YHf4N6 (space group C2/m)
functional: r2SCAN
mean surface energy of the equilibrium morphology: 1.28 J/m^2
Wulff area fraction of the main facet family: 55 %
particle flatness (Wulff model): 1.324
degree of elongation of the equilibrium particle shape: 1
equilibrium morphology sphericity: 0.82
5 nm particle formation energy: -1.689 eV/atom